{"compound": "beta-silicon nitride", "system": "Ti interstitial (Ti_i), charge 0, spin 1, about Ci symmetry, nucleus: N with 3 Si at 1.73 to 1.74 Å, 3.29 Å from the atom with the most spin, mean of 2 alike", "method": "PBEsol on HSE06 geometries", "remark": "this charge is never the stable one", "isotropic ¹⁴N hfcc [MHz]": 3.31, "nitrogen-14 anisotropic hyperfine parameter (A∥ − a)/2 [MHz]": 0.42, "¹⁴N quadrupole coupling constant e²qQ/h [MHz]": -2.16, "Voronoi spin population of the atom [electrons]": 0.033}
{"compound": "Si–O bond cleavage in Si(OH)3-OSiH3 (a cluster model of SiO2) by H2PO4⁻ in aqueous solution", "system": "associative alternative to the lowest reaction path identified, at 1 M etchant with 3 more explicit waters", "method": "r2SCAN-D4/SMD//B3LYP-D4", "remark": "this method missed its lab check", "activation free energy at 25 °C (largest rise from the reactants or any earlier minimum) [kJ mol⁻¹]": 59.4}